DFT results

Cr_Co in CoSi2 (Fm-3m) was studied in RPBE (remark: not checked against measurements; it's magnetic in only some functionals), where its formation energy relative to the most stable Cr site in the extreme Co-rich limit, where a native defect has zero formation energy equals 2.08 eV, its formation energy relative to the most stable Cr site in the extreme Si-rich limit, where a native defect has zero formation energy equals 1.17 eV and its defect formation energy relative to the lowest-energy Cr site, with chemical potentials halfway between their extremes equals 1.63 eV.